Sn2Si3Ge5 (Imm2) (+1.5% uniaxial strain along [010]) was studied in DFT (LDA), where its E_strained − E_unstrained equals 2.046 meV per atom and its σ (uniaxial, tension positive) equals 1.887 GPa.
Within PET-OMat-S (machine-learned potential), B20 MnSi (-0.75% biaxial strain parallel to (001)) is found to have an E_strained − E_unstrained of 1.503 meV per atom and an average in-plane normal stress (+ tensile, − compressive) of -2.778 GPa.
YAlO3 (P3m1, No. 156) (+1% biaxial strain parallel to (0001)) was studied in DFT (PBEsol), where its E_strained − E_unstrained equals 2.196 meV per atom and its average in-plane normal stress (+ tensile, − compressive) equals 2.816 GPa.
Within DFT (PBE), Mo2WSi6 (C222, No. 21) (-2.4% [001] uniaxial strain, lateral dimensions fixed) is found to have an E_strained − E_unstrained of 11.01 meV per atom and a σ (uniaxial, tension positive) of -11.20 GPa.